Relaxed structures from a DFT study of interstitial C near the interface of SiO2 on the polar faces of 4H-SiC (model 3)

They can include metastable forms and reference structures, such as a clean host or a free molecule. Learned potentials proposed many of the starting structures, and made any amorphous part.

A periodic cell (C92H8O62Si119), relaxed in r2SCAN:
281
Lattice="11.0972 0 0 -0.4268 11.089 0 -0.2774 0.1456 26.3739" pbc="T T T"
C 4.09 4.505 0.594
C 3.232 7.507 0.552
C 5.45 9.662 0.646
C 2.252 10.478 0.642
C 7.996 0.793 0.676
C 4.984 1.544 0.672
C 10.096 3.01 0.721
C 7.102 3.762 0.666
C 1.116 5.228 0.728
C 6.274 6.717 0.748
C -0.007 0.055 0.813
C 1.945 2.185 0.774
C 9.252 5.966 0.787
C 0.257 8.173 0.765
C 8.457 8.986 0.832
Si 3.688 2.767 1.246
Si 2.828 5.756 1.244
Si 4.064 10.901 1.176
Si 9.731 1.265 1.283
Si 6.696 2.027 1.299
Si 0.694 3.498 1.316
Si 8.814 4.24 1.315
Si 5.818 4.987 1.291
Si 7.988 7.206 1.344
Si 4.971 7.955 1.278
Si 1.958 8.724 1.259
Si -0.149 6.457 1.355
Si 10.174 9.449 1.431
Si 7.117 10.194 1.364
Si 1.585 0.556 1.661
C 4.115 10.898 3.137
C 9.694 1.282 3.205
C 6.691 2.027 3.188
C 3.697 2.773 3.167
C 0.718 3.502 3.215
C 8.823 4.238 3.209
C 5.829 4.986 3.182
C 2.853 5.741 3.157
C -0.132 6.464 3.238
C 7.98 7.218 3.227
C 4.973 7.95 3.176
C 1.998 8.69 3.188
C 7.124 10.167 3.232
C 10.136 9.424 3.297
C 1.586 0.549 3.435
Si 6.251 0.301 3.818
Si 8.405 2.512 3.833
Si 5.408 3.264 3.815
Si 2.428 4.011 3.817
Si 10.537 4.739 3.849
Si 7.545 5.478 3.831
Si 4.552 6.224 3.814
Si 1.58 6.964 3.833
Si 6.686 8.437 3.838
Si 3.698 9.182 3.819
Si 3.319 1.055 3.88
Si 0.278 1.801 3.907
Si 9.69 7.695 3.879
Si 0.735 9.886 3.938
Si 8.84 10.657 3.873
C 6.268 0.296 5.722
C 8.409 2.514 5.732
C 5.419 3.262 5.714
C 2.437 4.006 5.723
C 10.549 4.742 5.745
C 7.553 5.478 5.728
C 4.562 6.221 5.714
C 1.588 6.961 5.738
C 6.694 8.43 5.733
C 3.71 9.179 5.729
C 3.308 1.05 5.766
C 0.295 1.792 5.785
C 9.693 7.695 5.768
C 0.736 9.901 5.812
C 8.84 10.65 5.763
Si 6.697 2.023 6.342
Si 5.842 4.988 6.343
Si 1.589 0.555 6.399
Si 9.687 1.288 6.382
Si 3.719 2.779 6.363
Si 0.735 3.518 6.381
Si 8.84 4.246 6.352
Si 2.863 5.729 6.361
Si -0.116 6.468 6.378
Si 7.982 7.202 6.364
Si 4.986 7.942 6.357
Si 2.018 8.673 6.399
Si 10.118 9.416 6.408
Si 7.126 10.152 6.362
Si 4.146 10.895 6.373
C 6.702 2.018 8.227
C 3.716 2.774 8.246
C 8.854 4.249 8.235
C 5.845 4.987 8.23
C 7.995 7.204 8.248
C 1.588 0.554 8.294
C 9.698 1.281 8.258
C 0.744 3.515 8.271
C 2.865 5.727 8.257
C -0.105 6.476 8.272
C 4.99 7.936 8.251
C 2.019 8.676 8.292
C 10.127 9.42 8.3
C 7.136 10.142 8.252
C 4.145 10.891 8.258
Si 7.139 3.753 8.832
Si 10.973 0.058 8.929
Si 7.99 0.782 8.861
Si 4.986 1.536 8.869
Si 2.024 2.284 8.916
Si 10.13 3.005 8.874
Si 4.136 4.491 8.883
Si 1.165 5.241 8.91
Si 9.284 5.981 8.878
Si 6.29 6.714 8.865
Si 3.29 7.44 8.918
Si 0.314 8.197 8.942
Si 8.425 8.917 8.918
Si 5.427 9.658 8.882
Si 2.442 10.402 8.916
C 7.99 0.769 10.735
C 7.15 3.754 10.698
C 6.305 6.715 10.745
C 10.972 0.065 10.842
C 4.983 1.534 10.755
C 2.033 2.288 10.826
C 10.137 2.993 10.755
C 4.134 4.49 10.778
C 1.165 5.242 10.812
C 9.307 5.984 10.765
C 3.288 7.433 10.832
C 8.443 8.906 10.834
C 5.431 9.649 10.77
C 2.446 10.405 10.813
C 0.326 8.21 10.865
Si 6.71 2.021 11.286
Si 8.87 4.247 11.313
Si 5.864 4.985 11.306
Si 1.596 0.559 11.441
Si 9.656 1.293 11.428
Si 0.729 3.516 11.414
Si 8.013 7.16 11.436
Si 5.013 7.919 11.394
Si 7.143 10.139 11.391
Si 4.163 10.891 11.397
Si 3.75 2.78 11.466
Si 2.863 5.701 11.476
Si -0.095 6.479 11.466
Si 2.04 8.696 11.496
Si 10.14 9.438 11.516
C 6.71 2.001 13.097
C 8.903 4.259 13.137
C 5.854 4.988 13.122
C 1.603 0.59 13.326
C 0.704 3.519 13.296
C 5.025 7.884 13.27
C 7.136 10.115 13.268
C 4.191 10.887 13.285
C 9.608 1.302 13.356
C 3.787 2.785 13.447
C 2.864 5.676 13.439
C -0.064 6.49 13.388
C 8.024 7.114 13.365
C 2.079 8.722 13.436
C 10.153 9.462 13.482
Si 6.325 0.34 13.789
Si 0.235 1.795 13.846
Si 6.738 8.356 13.848
Si 3.358 1.029 13.919
Si 8.279 2.658 13.863
Si 5.643 3.304 13.893
Si 10.513 4.763 13.892
Si 7.532 5.269 13.884
Si 4.633 6.14 13.868
Si 2.384 3.914 14.046
Si 1.653 6.993 14.042
Si 9.712 7.686 14.02
Si 3.854 9.163 13.973
Si 8.777 10.661 14.002
Si 0.807 9.994 14.075
C 7.161 3.732 15.112
O 6.474 0.575 15.407
O 3.427 0.859 15.543
O 0.092 1.855 15.461
O 10.227 4.834 15.528
O 4.873 5.936 15.478
H 9.697 7.653 15.503
O 6.708 8.257 15.474
O 4.23 9.146 15.607
O 8.469 10.666 15.638
O 2.047 3.63 15.682
O 1.799 7.17 15.682
O 1.031 10.24 15.722
H 7.17 3.724 16.197
Si 1.015 2.634 16.528
Si 5.555 8.747 16.503
Si 7.133 11.102 16.471
Si 2.417 0.166 16.599
Si 10.539 4.877 17.112
Si 4.758 6.028 17.079
Si 1.912 6.724 17.235
O 1.709 1.435 17.349
O 6.304 9.954 17.288
O 7.985 1.17 17.501
O -0.001 3.411 17.521
O 0.64 5.837 17.524
O 3.225 5.835 17.503
O 5.231 7.525 17.513
O 5.603 4.855 17.788
O 2.775 10.54 17.804
O 9.358 5.5 18.033
O 1.887 7.841 18.405
Si 7.715 1.63 19.007
O 7.154 3.153 19.044
Si 5.837 4.089 19.194
Si 9.675 6.279 19.449
O 10.569 7.648 19.412
Si 2.648 10.53 19.419
O 4.567 3.169 19.6
O 6.63 0.649 19.722
Si 0.97 8.224 19.698
O 1.214 9.836 19.813
O 9.1 1.512 19.853
O 3.886 9.591 19.902
O 8.234 6.72 20.007
O 3.175 0.938 20.055
O 6.07 5.215 20.329
O 10.433 5.175 20.379
O 5.939 7.88 20.496
Si 3.954 2.189 20.742
Si 6.833 6.566 20.778
Si 4.819 8.918 21.036
O 1.411 7.627 21.15
Si 6.368 0.576 21.33
Si 9.166 1.616 21.468
O 5.151 1.584 21.663
O 3.006 3.047 21.728
O 9.447 3.152 21.839
Si 10.382 4.463 21.829
O 5.589 10.149 21.78
O 7.72 1.12 22.042
O 3.879 8.076 22.034
O 2.816 5.68 22.078
O 10.29 0.681 22.174
Si 2.51 7.261 22.276
O 0.736 4.091 22.405
O 7.162 6.4 22.358
Si 2.333 4.228 22.599
O 9.677 5.508 22.824
C 2.574 10.889 22.884
O 8.833 9.644 23.315
Si 8.283 5.989 23.437
Si 9.645 11.025 23.596
O 3.21 0.565 23.684
O 2.045 7.592 23.834
O 2.708 4.166 24.191
O 8.702 7.274 24.307
O 0.005 10.839 24.332
Si 8.087 8.735 24.431
O 7.73 4.934 24.499
O 6.475 8.615 24.503
O 9.128 0.816 24.565
O 7.217 2.431 24.649
O 5.265 4.069 24.608
O 6.011 11.097 24.65
O 4.095 6.377 24.743
O 3.976 9.099 24.661
Si 3.192 7.706 25.029
Si 3.913 4.793 25.101
Si 7.639 0.987 25.198
Si 6.756 3.859 25.188
Si 5.405 9.673 25.172
O 1.445 1.874 25.743
Si 0.981 0.265 25.779
O 8.528 9.427 25.815
H 4.713 1.72 25.946
H 9.844 3.166 25.996
H 0.782 5.371 26.002
H 6.034 6.855 26.027
H -0.085 8.325 26.042
H 9.007 6.128 26.073

A periodic cell (C92H8O62Si119), relaxed in r2SCAN:
281
Lattice="11.0972 0 0 -0.4268 11.089 0 -0.2774 0.1456 26.3739" pbc="T T T"
C 4.117 4.507 0.605
C 3.264 7.487 0.563
C 5.501 9.687 0.624
C 0.044 0.069 0.744
C 8.056 0.832 0.671
C 5.034 1.545 0.696
C 1.963 2.195 0.75
C 10.135 3.034 0.725
C 7.127 3.789 0.682
C 1.153 5.236 0.737
C 6.311 6.73 0.736
C 9.297 5.989 0.775
C 0.331 8.189 0.782
C 8.505 9.009 0.802
C 2.418 10.422 0.864
Si 3.718 2.766 1.237
Si 5.009 7.965 1.248
Si 9.788 1.288 1.284
Si 6.742 2.052 1.308
Si 0.73 3.514 1.331
Si 8.849 4.263 1.312
Si 5.843 5.005 1.299
Si 2.863 5.749 1.262
Si 8.026 7.225 1.323
Si 7.177 10.217 1.345
Si 4.189 10.91 1.284
Si -0.106 6.472 1.358
Si 2.028 8.665 1.369
Si 10.228 9.464 1.395
Si 1.625 0.559 1.623
C 9.736 1.292 3.202
C 6.729 2.037 3.195
C 3.724 2.772 3.163
C 0.75 3.511 3.225
C 8.856 4.252 3.207
C 5.857 4.998 3.187
C 2.883 5.741 3.173
C -0.098 6.471 3.242
C 8.016 7.232 3.212
C 5.008 7.961 3.163
C 7.164 10.182 3.22
C 4.172 10.903 3.195
C 2.039 8.673 3.256
C 10.176 9.438 3.273
C 1.615 0.556 3.411
Si 6.303 0.313 3.843
Si 8.442 2.524 3.832
Si 5.438 3.271 3.814
Si 2.461 4.012 3.825
Si 7.577 5.49 3.826
Si 4.583 6.234 3.816
Si 6.721 8.447 3.826
Si 3.744 9.18 3.848
Si 3.346 1.06 3.884
Si 0.315 1.806 3.908
Si 10.567 4.748 3.854
Si 1.61 6.953 3.866
Si 9.725 7.708 3.869
Si 0.767 9.896 3.939
Si 8.88 10.665 3.863
C 6.304 0.303 5.735
C 8.439 2.521 5.731
C 5.445 3.265 5.715
C 2.465 4.007 5.729
C 10.574 4.747 5.749
C 7.58 5.485 5.724
C 4.588 6.228 5.717
C 6.722 8.437 5.726
C 3.742 9.18 5.747
C 3.332 1.052 5.769
C 0.323 1.796 5.786
C 1.612 6.957 5.759
C 9.721 7.702 5.761
C 0.762 9.908 5.812
C 8.87 10.655 5.757
Si 6.726 2.03 6.347
Si 5.868 4.993 6.342
Si 1.613 0.559 6.403
Si 9.715 1.292 6.381
Si 3.744 2.781 6.367
Si 0.76 3.522 6.384
Si 8.866 4.252 6.353
Si 2.89 5.729 6.37
Si -0.094 6.472 6.385
Si 8.008 7.209 6.36
Si 5.017 7.944 6.364
Si 2.043 8.675 6.405
Si 10.145 9.421 6.407
Si 7.158 10.155 6.364
Si 4.175 10.9 6.379
C 6.724 2.021 8.229
C 3.737 2.775 8.249
C 8.874 4.251 8.235
C 5.865 4.989 8.23
C 8.015 7.206 8.245
C 1.608 0.556 8.296
C 9.718 1.282 8.257
C 0.764 3.517 8.273
C 2.886 5.727 8.262
C -0.088 6.478 8.275
C 5.013 7.936 8.254
C 2.038 8.677 8.294
C 10.147 9.422 8.299
C 7.159 10.143 8.253
C 4.166 10.893 8.261
Si 7.158 3.755 8.834
Si 10.992 0.059 8.93
Si 8.011 0.784 8.862
Si 5.007 1.538 8.871
Si 2.043 2.285 8.919
Si 10.149 3.006 8.875
Si 4.156 4.491 8.886
Si 1.183 5.242 8.912
Si 9.301 5.982 8.879
Si 6.311 6.714 8.866
Si 3.31 7.441 8.919
Si 0.332 8.198 8.944
Si 8.446 8.917 8.918
Si 5.448 9.658 8.883
Si 2.461 10.404 8.915
C 8.004 0.768 10.735
C 7.162 3.753 10.698
C 6.319 6.713 10.745
C -0.112 0.064 10.842
C 4.997 1.533 10.755
C 2.047 2.287 10.827
C 10.149 2.991 10.754
C 4.148 4.488 10.78
C 1.177 5.241 10.812
C 9.318 5.982 10.765
C 3.301 7.432 10.83
C 8.457 8.904 10.833
C 5.445 9.647 10.768
C 2.456 10.405 10.809
C 0.337 8.208 10.865
Si 6.724 2.019 11.286
Si 8.88 4.245 11.312
Si 5.877 4.984 11.309
Si 1.609 0.557 11.442
Si 9.668 1.291 11.43
Si 0.741 3.514 11.414
Si 8.025 7.157 11.437
Si 5.025 7.916 11.393
Si 7.156 10.136 11.39
Si 4.173 10.888 11.392
Si 3.763 2.777 11.469
Si 2.874 5.7 11.474
Si -0.086 6.476 11.464
Si 2.051 8.696 11.491
Si 10.15 9.436 11.518
C 6.718 1.995 13.097
C 8.906 4.253 13.134
C 5.86 4.985 13.125
C 1.61 0.586 13.326
C 0.711 3.516 13.295
C 5.029 7.877 13.267
C 7.141 10.108 13.265
C 4.192 10.879 13.275
C 9.615 1.298 13.357
C 3.795 2.779 13.45
C 2.868 5.674 13.433
C -0.063 6.484 13.385
C 8.03 7.109 13.365
C 2.082 8.72 13.426
C 10.156 9.46 13.484
Si 6.323 0.33 13.774
Si 0.243 1.792 13.847
Si 6.741 8.349 13.848
Si 3.365 1.021 13.922
Si 8.286 2.653 13.865
Si 5.651 3.299 13.894
Si 10.514 4.755 13.891
Si 7.539 5.264 13.885
Si 4.634 6.134 13.868
Si 2.392 3.911 14.043
Si 1.652 6.993 14.028
Si 9.717 7.682 14.02
Si 3.855 9.156 13.965
Si 8.778 10.659 14.005
Si 0.811 9.99 14.072
C 7.166 3.728 15.114
O 6.436 0.543 15.391
O 3.434 0.834 15.545
O 0.102 1.857 15.461
O 10.208 4.806 15.523
O 4.851 5.915 15.48
H 9.702 7.646 15.503
O 6.7 8.239 15.473
O 4.22 9.13 15.6
O 8.45 10.673 15.64
O 2.061 3.629 15.678
O 1.776 7.19 15.663
O 1.025 10.234 15.719
H 7.17 3.72 16.2
Si 1.032 2.633 16.526
Si 5.541 8.724 16.498
Si 7.096 11.088 16.457
Si 2.415 0.152 16.602
Si 10.518 4.857 17.108
Si 4.7 6.017 17.078
Si 1.859 6.745 17.214
O 1.722 1.433 17.344
O 6.289 9.932 17.282
O 7.882 1.187 17.47
O 0.026 3.414 17.523
O 0.577 5.871 17.49
O 3.162 5.85 17.486
O 5.203 7.506 17.506
O 5.482 4.825 17.817
O 2.738 10.514 17.822
O 9.329 5.433 18.048
O 1.824 7.857 18.384
Si 7.575 1.625 18.974
O 6.997 3.131 19.038
Si 5.695 4.071 19.233
O 10.506 7.62 19.403
Si 2.566 10.499 19.435
Si 9.625 6.243 19.451
O 6.522 0.619 19.702
O 4.433 3.162 19.685
Si 0.905 8.2 19.687
O 8.98 1.566 19.779
O 1.126 9.812 19.814
O 8.168 6.667 19.975
O 3.784 9.554 19.95
O 3.071 0.898 20.076
O 5.979 5.199 20.353
O 10.4 5.186 20.422
O 5.885 7.865 20.43
Si 6.765 6.553 20.75
Si 3.84 2.129 20.802
Si 4.762 8.865 21.032
O 1.383 7.58 21.113
Si 6.278 0.533 21.318
Si 9.044 1.662 21.384
O 5.047 1.506 21.689
O 2.881 2.939 21.815
O 9.335 3.179 21.808
O 5.562 10.09 21.761
Si 10.305 4.462 21.863
O 10.184 0.705 22.003
O 7.623 1.141 21.994
O 2.747 5.577 22.015
O 3.866 7.938 22.012
Si 2.463 7.159 22.238
O 7.102 6.446 22.332
O 0.638 4.066 22.482
Si 2.247 4.171 22.636
O 9.586 5.488 22.866
O 8.715 9.736 23.25
Si 8.209 6.062 23.432
Si 9.563 11.104 23.443
O 3.163 10.023 23.557
O 1.957 7.409 23.797
O -0.067 10.992 24.107
O 2.672 4.177 24.218
O 8.677 7.369 24.239
Si 8.039 8.814 24.393
C 3.787 9.391 24.384
O 9.175 0.919 24.502
O 6.422 8.703 24.495
O 6.54 0.162 24.628
O 5.235 4.01 24.635
O 7.589 5.122 24.56
O 7.358 2.573 24.654
O 4.091 6.37 24.741
Si 3.095 7.656 24.992
Si 3.902 4.785 25.105
Si 5.436 9.866 25.131
Si 7.73 1.113 25.194
Si 6.744 3.929 25.21
Si 0.841 0.395 25.561
O 1.381 1.968 25.702
O 8.528 9.474 25.778
O 1.757 10.547 25.818
H 4.761 1.675 25.971
H 9.896 3.194 26.001
H 0.823 5.371 26.012
H 6.06 6.862 26.015
H 9.059 6.147 26.059
H 0.052 8.345 26.057

A periodic cell (C92H8O62Si119, charge +1, net moment 1 μB), relaxed in r2SCAN:
281
Lattice="11.0972 0 0 -0.4268 11.089 0 -0.2774 0.1456 26.3739" pbc="T T T"
C 4.119 4.505 0.597
C 3.256 7.501 0.559
C 5.494 9.673 0.628
C 0.038 0.062 0.739
C 8.052 0.824 0.668
C 5.033 1.541 0.688
C 1.961 2.19 0.741
C 10.132 3.029 0.719
C 7.129 3.783 0.675
C 1.15 5.233 0.729
C 6.309 6.722 0.731
C 9.294 5.984 0.773
C 0.325 8.185 0.778
C 8.498 9.002 0.799
C 2.413 10.42 0.857
Si 3.714 2.761 1.235
Si 9.786 1.286 1.285
Si 6.741 2.05 1.307
Si 0.726 3.508 1.327
Si 8.848 4.259 1.313
Si 5.846 4.996 1.3
Si 2.856 5.732 1.262
Si 8.025 7.217 1.327
Si 5.014 7.95 1.262
Si 4.18 10.915 1.289
Si -0.111 6.467 1.359
Si 2.011 8.669 1.38
Si 10.222 9.459 1.397
Si 7.188 10.218 1.358
Si 1.617 0.559 1.622
C 9.733 1.288 3.198
C 6.726 2.034 3.19
C 3.722 2.77 3.156
C 0.747 3.507 3.218
C 8.854 4.248 3.204
C 5.855 4.994 3.183
C 2.882 5.743 3.164
C -0.101 6.468 3.239
C 8.012 7.228 3.21
C 5.003 7.957 3.161
C 7.157 10.178 3.222
C 4.169 10.9 3.19
C 2.035 8.671 3.255
C 10.171 9.434 3.269
C 1.611 0.553 3.406
Si 6.299 0.313 3.846
Si 8.439 2.522 3.834
Si 5.436 3.268 3.815
Si 2.457 4.008 3.823
Si 7.575 5.486 3.829
Si 4.582 6.228 3.819
Si 6.72 8.442 3.832
Si 3.341 1.059 3.884
Si 0.312 1.804 3.909
Si 10.563 4.745 3.855
Si 1.604 6.95 3.868
Si 9.721 7.704 3.872
Si 3.74 9.178 3.852
Si 0.761 9.895 3.942
Si 8.879 10.664 3.867
C 6.3 0.301 5.733
C 8.436 2.519 5.728
C 5.442 3.263 5.711
C 2.462 4.007 5.723
C 10.572 4.745 5.745
C 7.577 5.482 5.722
C 4.586 6.226 5.713
C 6.718 8.435 5.725
C 3.739 9.179 5.743
C 3.329 1.051 5.765
C 0.321 1.794 5.782
C 1.609 6.955 5.755
C 9.718 7.7 5.759
C 0.759 9.906 5.81
C 8.866 10.653 5.755
Si 6.724 2.029 6.348
Si 5.865 4.991 6.344
Si 1.61 0.558 6.405
Si 9.712 1.29 6.382
Si 3.742 2.779 6.367
Si 0.757 3.52 6.385
Si 8.863 4.249 6.354
Si 2.888 5.727 6.372
Si -0.097 6.469 6.386
Si 8.006 7.206 6.362
Si 5.013 7.942 6.366
Si 2.04 8.674 6.407
Si 10.141 9.419 6.41
Si 7.154 10.153 6.367
Si 4.172 10.899 6.381
C 6.72 2.021 8.227
C 3.733 2.774 8.246
C 8.871 4.25 8.233
C 5.862 4.988 8.228
C 8.012 7.205 8.244
C 1.605 0.556 8.294
C 9.716 1.282 8.255
C 0.762 3.516 8.27
C 2.883 5.726 8.259
C -0.091 6.477 8.274
C 5.01 7.935 8.252
C 2.035 8.677 8.292
C 10.144 9.422 8.297
C 7.156 10.142 8.251
C 4.163 10.893 8.259
Si 7.155 3.755 8.835
Si 10.989 0.059 8.932
Si 8.008 0.783 8.863
Si 5.004 1.537 8.872
Si 2.041 2.284 8.92
Si 10.146 3.005 8.876
Si 4.154 4.49 8.887
Si 1.181 5.24 8.913
Si 9.298 5.981 8.88
Si 6.308 6.713 8.867
Si 3.307 7.439 8.921
Si 0.329 8.197 8.945
Si 8.443 8.916 8.92
Si 5.445 9.658 8.884
Si 2.458 10.403 8.917
C 8.001 0.768 10.734
C 7.16 3.753 10.697
C 6.316 6.714 10.744
C -0.115 0.064 10.841
C 4.993 1.533 10.754
C 2.044 2.288 10.826
C 10.147 2.992 10.753
C 4.145 4.488 10.778
C 1.175 5.241 10.81
C 9.315 5.982 10.764
C 3.297 7.432 10.829
C 8.454 8.904 10.832
C 5.441 9.648 10.767
C 2.454 10.405 10.809
C 0.335 8.209 10.863
Si 6.72 2.021 11.287
Si 8.877 4.246 11.313
Si 5.873 4.984 11.31
Si 1.605 0.558 11.443
Si 9.665 1.292 11.431
Si 0.738 3.515 11.415
Si 8.021 7.158 11.439
Si 5.021 7.917 11.394
Si 7.152 10.136 11.391
Si 4.169 10.889 11.394
Si 3.76 2.778 11.471
Si 2.871 5.701 11.476
Si -0.089 6.477 11.465
Si 2.048 8.697 11.493
Si 10.148 9.437 11.519
C 6.715 1.996 13.097
C 8.904 4.254 13.134
C 5.857 4.986 13.126
C 1.607 0.587 13.325
C 0.709 3.517 13.295
C 5.027 7.879 13.267
C 7.139 10.108 13.264
C 4.189 10.881 13.275
C 9.613 1.299 13.356
C 3.792 2.78 13.449
C 2.865 5.675 13.433
C -0.065 6.485 13.383
C 8.027 7.11 13.365
C 2.08 8.721 13.427
C 10.155 9.46 13.481
Si 6.321 0.331 13.775
Si 0.24 1.794 13.848
Si 6.738 8.351 13.849
Si 3.362 1.023 13.922
Si 8.283 2.654 13.866
Si 5.648 3.3 13.896
Si 10.512 4.757 13.889
Si 7.536 5.266 13.887
Si 4.631 6.136 13.869
Si 2.389 3.913 14.045
Si 1.649 6.993 14.029
Si 9.715 7.683 14.021
Si 3.852 9.159 13.967
Si 8.777 10.659 14.004
Si 0.807 9.992 14.073
C 7.163 3.73 15.114
O 6.439 0.546 15.392
O 3.43 0.839 15.545
O 0.098 1.859 15.462
O 10.21 4.815 15.521
O 4.848 5.923 15.481
H 9.702 7.648 15.504
O 6.698 8.243 15.474
O 4.217 9.134 15.601
O 8.452 10.669 15.637
O 2.055 3.633 15.68
O 1.771 7.185 15.664
O 1.021 10.237 15.719
H 7.169 3.722 16.2
Si 1.024 2.638 16.528
Si 5.54 8.731 16.499
Si 7.1 11.087 16.454
Si 2.409 0.159 16.599
Si 10.514 4.864 17.106
Si 4.701 6.027 17.079
Si 1.858 6.743 17.215
O 1.716 1.437 17.346
O 6.289 9.937 17.285
O 7.898 1.186 17.465
O 0.016 3.419 17.523
O 0.575 5.874 17.504
O 3.164 5.854 17.494
O 5.201 7.515 17.511
O 5.494 4.84 17.817
O 2.736 10.52 17.819
O 9.32 5.451 18.037
O 1.825 7.861 18.384
Si 7.595 1.635 18.962
O 7.018 3.141 19.028
Si 5.712 4.074 19.221
Si 9.624 6.25 19.44
O 10.503 7.63 19.413
Si 2.571 10.505 19.428
O 6.539 0.632 19.699
O 4.453 3.154 19.666
Si 0.905 8.205 19.68
O 8.995 1.579 19.777
O 1.138 9.814 19.828
O 3.796 9.559 19.943
O 8.172 6.67 19.99
O 3.08 0.898 20.087
O 5.987 5.187 20.361
O 10.408 5.181 20.392
O 5.868 7.844 20.467
Si 3.858 2.136 20.788
Si 6.771 6.538 20.762
Si 4.77 8.885 21.03
O 1.388 7.581 21.114
Si 6.295 0.55 21.309
Si 9.06 1.67 21.38
O 5.056 1.51 21.691
O 2.914 2.965 21.803
O 9.369 3.179 21.82
Si 10.33 4.471 21.838
O 5.567 10.108 21.765
O 10.189 0.696 22
O 7.638 1.153 21.996
O 2.792 5.613 22.049
O 3.844 8.033 22.067
Si 2.471 7.185 22.233
O 7.11 6.426 22.348
O 0.671 4.096 22.454
Si 2.274 4.188 22.624
O 9.623 5.512 22.836
O 8.71 9.721 23.242
Si 8.24 6.04 23.422
Si 9.557 11.094 23.433
O 3.233 10.133 23.671
O 1.956 7.473 23.804
O -0.075 10.97 24.108
O 2.684 4.182 24.214
O 8.686 7.346 24.251
Si 8.05 8.789 24.381
C 3.794 9.408 24.414
O 9.167 0.907 24.494
O 7.663 5.067 24.547
O 6.417 8.659 24.476
O 7.304 2.535 24.647
O 5.26 4.06 24.615
O 6.113 11.208 24.631
O 4.076 6.386 24.742
Si 3.046 7.607 25.032
Si 3.911 4.783 25.103
Si 7.727 1.097 25.193
Si 6.76 3.921 25.203
Si 5.516 9.823 25.182
Si 0.828 0.384 25.561
O 1.388 1.95 25.696
O 8.489 9.475 25.77
O 1.75 10.528 25.814
H 4.761 1.672 25.962
H 9.892 3.19 25.994
H 0.814 5.362 26.004
H 6.061 6.851 26.011
H 9.056 6.141 26.058
H 0.045 8.343 26.054
